First-principles data

According to DFT-r2SCAN, Cuᵢ migration in rutile germanium oxide (q=+1) has a migration barrier (along [0 0 1]) of 0.10 eV and a upper bound on the migration barrier (in all three dimensions) of 1.46 eV.
According to DFT-HSE06, Pᵢ migration in 4H-carborundum (q=+3) (remark: this method missed its lab check) has a migration barrier (within the (0 0 1) plane) of 1.39 eV.
At the RPA+ on r²SCAN's orbitals level, Va_Mg-mediated Al_Mg diffusion in magnesium monoxide (q=-1) (remark: this method missed its lab check) shows a migration barrier (in all three dimensions) of 2.23 eV.
At the DFT-r2SCAN level, Si migration by the vacancy mechanism in HfO2 (P21/c) (monoclinic, on Hf's site, paired with a vacancy of Hf, charge -4) shows a migration barrier (along [1 -1 -1]) of 4.83 eV, a top of the highest hop in which the guest moves of 4.11 eV and a upper bound on the migration barrier (in all three dimensions) of 5.05 eV.
At the r²SCAN on a learned potential's paths level, Rh vacancy diffusion in FeRh₂Sb (I4/mmm, tetragonal) (path: the easiest) shows a migration barrier of 2.08 eV.
At the DFT-r2SCAN level, Be migration by the interstitial mechanism in Y3Al5O12 (Ia-3d) (garnet, charge +2) shows a migration barrier (in all three dimensions) of 1.00 eV.
According to DFT-HSE06, Cuᵢ migration in wurtzite beryllium monoxide (q=0, unpaired electrons: 1) (remark: this method missed its lab check) has a migration barrier (within the (0 0 1) plane) of 0.76 eV.
At the DFT-HSE06 level, Oᵢ migration in aluminium arsenide (q=0) (remark: The program warned of excitonic_instability at the lowest form or on the highest hop, so an electronic state may not be the lowest) shows a migration barrier (in all three dimensions) of 1.60 eV.
According to DFT-HSE06, Cᵢ migration in corundum aluminium oxide (q=-2) (remark: this method missed its lab check) has a migration barrier (in all three dimensions) of 2.08 eV.
According to CCSD(T) embedded in RPA+, Agᵢ migration in rhombohedral lanthanum aluminum oxide (q=+2, unpaired electrons: 1) (remark: The program warned of lost_moment; this method missed its lab check) has a migration barrier (in all three dimensions) of 1.93 eV.
According to CCSD(T) embedded in RPA+, Br migration by the interstitial mechanism in InGaAs2 (ordered zinc-blende, charge -1) (remark: The program warned of gap_may_close; not checked against measurements) has a migration barrier (within the (0 0 1) plane) of 1.01 eV.
According to DFT-HSE06, Geᵢ migration in zinc-blende boron nitride (q=0) (remark: this method missed its lab check) has a migration barrier (in all three dimensions) of 6.10 eV.
At the DFT-r2SCAN level, Li migration by the interstitial mechanism in ZrSiO4 (zircon-type, charge +1) (remark: this method missed its lab check) shows a migration barrier (along [0 0 1]) of 0.07 eV.
At the RPA+ on r²SCAN's orbitals level, Li vacancy diffusion in rock-salt lithium chloride (q=-1) shows a migration barrier (one hop, over the shortest distance, 3.61 Å) of 0.43 eV.
At the RPA+ on HSE06's orbitals level, Sᵢ migration in cadmium(II) telluride (q=0) (remark: The final single points moved r2SCAN's barrier by +0.14 eV, so it depends on the k-points, or on which electronic state a run finds; this method missed its lab check) shows a migration barrier (in all three dimensions) of 0.42 eV.
At the RPA+ on r²SCAN's orbitals level, Pdᵢ migration in gallium mononitride (q=0) (remark: this method missed its lab check) shows a migration barrier (within the (0 0 1) plane) of 0.61 eV.